DFT results

SrMgAg2Ge (Imm2)
functional: r2SCAN
quadrupole coupling size (Mg): 3.58 MHz
highest NQR line (Mg): 1.02 MHz
field gradient Vzz (Ge): -9.09 ×10²¹ V/m²
field gradient's asymmetry (Ge): 0.89
quadrupole coupling size (Ge): 43.1 MHz
highest NQR line (Ge): 6.69 MHz

SrVN₂ (#14)
functional: r2SCAN
quadrupole coupling size (V): 8.12 MHz
highest NQR line (V): 1.57 MHz

LaMg₂In₃ (#194)
functional: r2SCAN
quadrupole coupling size (Mg): 3.39 MHz
highest NQR line (Mg): 1.02 MHz

CaZn2GaSi (I-4m2)
functional: r2SCAN
quadrupole coupling size (Zn): 14.6 MHz
highest NQR line (Zn): 4.38 MHz
field gradient Vzz (Ga): -7.67 ×10²¹ V/m²
field gradient's asymmetry (Ga): 0.00
quadrupole coupling size (Ga): 31.7 MHz
highest NQR line (Ga): 15.9 MHz